DFT results

Compound & Symmetry & System & Method & Result \\
\hline
Ba2Ta2O7 & Cmcm & Mo on Ta's site & the study of a defect (r²SCAN, against HSE06's band edges) & formation energy of the defect with the Fermi level at mid-gap, under growth conditions that favour it 0.13 eV \\
Pb2MgO5 & Cmcm & Na on Mg's site & the study of a defect (r²SCAN, against HSE06's band edges) & formation energy of the defect with the Fermi level at mid-gap, under growth conditions that favour it 0.43 eV; ΔHf of the defect at EF = E_VBM + Eg/2 on its energetically preferred site, in its most favorable growth limit 0.43 eV \\
ZnIn4P4S & R3m, No. 160 & Mg incorporated on the In sublattice (MgIn) & the study of a defect (r²SCAN+rVV10, against HSE06's band edges) & formation energy of the defect with the Fermi level at mid-gap, under growth conditions that favour it 0.49 eV \\
TeSO4 & Cc, No. 9 & P incorporated on the S sublattice (PS) & the study of a defect (r²SCAN, against HSE06's band edges, with one trapped carrier's self-interaction removed) & formation energy of the defect with the Fermi level at mid-gap, under growth conditions that favour it 1.87 eV \\
strontium metasilicate (SrSiO3) & Pm-3m, No. 221 & vacancy on the O sublattice (VO) & the study of a defect (r²SCAN, against HSE06's band edges) & formation energy of the defect with the Fermi level at mid-gap, under growth conditions that favour it -0.46 eV \\
Ca2AgTaO6 & P21/m, No. 11 & Sb incorporated on the Ta sublattice (SbTa) & the study of a defect (r²SCAN, against HSE06's band edges, with one trapped carrier's self-interaction removed) & formation energy of the defect with the Fermi level at mid-gap, under growth conditions that favour it -0.07 eV \\
Mg5ZnN4 & Pmmn, No. 59 & Al interstitial defect (Al_i) & the study of a defect (r²SCAN, against HSE06's band edges) & formation energy of the defect with the Fermi level at mid-gap, under growth conditions that favour it 0.83 eV; formation energy of the interstitial with the Fermi level at midgap, referenced to the pure element -2.00 eV \\
Ba2Si5N8 & Pmn21, No. 31 & Li interstitial defect (Li_i) & the study of a defect (r²SCAN, against HSE06's band edges) & formation energy of the defect with the Fermi level at mid-gap, under growth conditions that favour it 1.10 eV; formation energy of the interstitial with the Fermi level at midgap, referenced to the pure element 0.31 eV \\
β-silicon nitride & P63/m, No. 176 & Ge incorporated on the N sublattice (GeN) & the study of a defect (r²SCAN, against HSE06's band edges) & formation energy of the defect with the Fermi level at mid-gap, under growth conditions that favour it 5.56 eV \\
Mg2Sn2AsP3 & C2, No. 5 & Li incorporated on the Mg sublattice (LiMg) & the study of a defect (r²SCAN+rVV10, against HSE06's band edges) & formation energy of the defect with the Fermi level at mid-gap, under growth conditions that favour it 0.83 eV \\
Ag2CdSiSe3S & Cm, No. 8 & Mg incorporated on the Si sublattice (MgSi) & the study of a defect (r²SCAN+rVV10, against HSE06's band edges) & formation energy of the defect with the Fermi level at mid-gap, under growth conditions that favour it 1.61 eV \\
S12A7 (Sr12Al14O33) & I-4, No. 82 & Rb incorporated on the Sr sublattice (RbSr) & the study of a defect (r²SCAN, against HSE06's band edges, with one trapped carrier's self-interaction removed) & formation energy of the defect with the Fermi level at mid-gap, under growth conditions that favour it -0.31 eV \\
Ba2Bi2O5 & P21/c, No. 14 & Cu incorporated on the Bi sublattice (CuBi) & the study of a defect (r²SCAN, against HSE06's band edges) & formation energy of the defect with the Fermi level at mid-gap, under growth conditions that favour it 1.19 eV \\
NaB3 & P4/mbm, No. 127 & Mg incorporated on the Na sublattice (MgNa) & the study of a defect (r²SCAN, against HSE06's band edges) & formation energy of the defect with the Fermi level at mid-gap, under growth conditions that favour it 0.91 eV \\
La3ScO6 & R-3, No. 148 & Se interstitial defect (Se_i) & the study of a defect (r²SCAN, against HSE06's band edges) & formation energy of the defect with the Fermi level at mid-gap, under growth conditions that favour it 2.53 eV; formation energy of the interstitial with the Fermi level at midgap, referenced to the pure element 2.23 eV \\
PdGeS3 & C2/m, No. 12 & Ge antisite on the S site (GeS) & the study of a defect (r²SCAN+rVV10, against HSE06's band edges) & formation energy of the defect with the Fermi level at mid-gap, under growth conditions that favour it 2.11 eV \\
zirconium dioxide (ZrO2) & Pca21, No. 29 & Co interstitial defect (Co_i) & the study of a defect (r²SCAN, against HSE06's band edges) & formation energy of the defect with the Fermi level at mid-gap, under growth conditions that favour it 2.62 eV; formation energy of the interstitial with the Fermi level at midgap, referenced to the pure element 2.62 eV \\
germanium disulfide (GeS2) & I-42d, No. 122 & Cl interstitial defect (Cl_i) & the study of a defect (r²SCAN, against HSE06's band edges) & formation energy of the defect with the Fermi level at mid-gap, under growth conditions that favour it 2.56 eV; formation energy of the interstitial with the Fermi level at midgap, referenced to the pure element 1.36 eV \\
Cu6Zn3Sn3Se4S8 & Cm, No. 8 & Pt incorporated on the Cu sublattice (PtCu) & the study of a defect (r²SCAN, against HSE06's band edges) & formation energy of the defect with the Fermi level at mid-gap, under growth conditions that favour it 2.16 eV \\
PbSb2O6-type calcium metaantimonate & P-31m, No. 162 & Ag interstitial defect (Ag_i) & the study of a defect (r²SCAN, against HSE06's band edges, with one trapped carrier's self-interaction removed) & formation energy of the defect with the Fermi level at mid-gap, under growth conditions that favour it 1.80 eV; interstitial incorporation energy of silver from its elemental phase, with the Fermi level at the centre of the band gap 1.80 eV \\
HgCd2O3 & R-3m, No. 166 & P incorporated on the O sublattice (PO) & the study of a defect (r²SCAN, against HSE06's band edges) & formation energy of the defect with the Fermi level at mid-gap, under growth conditions that favour it 7.85 eV; ΔHf of the defect at EF = E_VBM + Eg/2 on its energetically preferred site, in its most favorable growth limit 5.90 eV \\
CuGaTeSe & I212121, No. 24 & Pd incorporated on the Ga sublattice (PdGa) & the study of a defect (r²SCAN+rVV10, against HSE06's band edges) & formation energy of the defect with the Fermi level at mid-gap, under growth conditions that favour it 1.32 eV \\
LaBiO3 & R3c & interstitial Be & the study of a defect (r²SCAN, against HSE06's band edges) & formation energy of the defect with the Fermi level at mid-gap, under growth conditions that favour it 2.59 eV; formation energy of the interstitial with the Fermi level at midgap, referenced to the pure element -1.05 eV \\
Hf3GeO8 & I-42m, No. 121 & C interstitial defect (C_i) & the study of a defect (r²SCAN, against HSE06's band edges) & formation energy of the defect with the Fermi level at mid-gap, under growth conditions that favour it 4.98 eV; formation energy of the interstitial with the Fermi level at midgap, referenced to the pure element 4.98 eV \\